DFT results

- dipotassium dimolybdate(001) surface in No. 2: r2SCAN surface formation energy 0.2 J/m2
- Bi12CoO20 in I23: r2SCAN ΔHf -1.3 eV per atom
- InSbTe3 in Pnma: r2SCAN+rVV10 elastic shear modulus 9 GPa, E-modulus 24 GPa
- ordered Ge0.5Si0.5O2 in No. 152: r2SCAN high-frequency dielectric constant ε∞ (r2SCAN) 2.65
- Mg3CdSe4 in I-42m: r2SCAN+rVV10 ρ 3.92 g/cm3, signed distance to the hull of all other phases (positive above) 15 meV/atom, cohesive energy (E_coh) 3.46 eV per atom
- MnCo7 in No. 225, double counting: fixed, kelvin: 600: r2SCAN+DMFT at 600 K with a fixed double counting, paramagnetic gap in the paramagnetic DMFT spectral function 0.0 eV, highest DMFT-calculated instantaneous local moment along the quantization axis 2.97 Bohr magnetons
- Mo3N2 in No. 70: r2SCAN+rVV10 Wulff-averaged surface energy 2.40 J/m2, relative area of the most exposed facet family in the Wulff construction 44 %, flatness of the minimum-surface-energy crystal shape 1.2, elongation of the Wulff shape 1.08, sphericity of the Wulff shape 0.91, formation energy ΔEf for a 5 nm crystallite -0.224 eV per atom
- Pt2CuAl in No. 123: r2SCAN atomic volume 14 Å^3/atom
- Mg3Al2Ge3O12 in No. 230: r2SCAN+U, scaled to measurement Mn²⁺ emission energy (r2SCAN+U) 2.18 eV
- BiInS2 in No. 166: HSE06 magnetization M 0.0 μ_B/atom
- Y3HfIr4 in P4/mmm: r2SCAN magnetization M 0.0 μ_B/atom
- Pb7In16ZrO40 in No. 42: r2SCAN ρ 7.00 g/cm3, signed distance to the hull of all other phases (positive above) 49 meV/atom, cohesive energy (E_coh) 4.35 eV per atom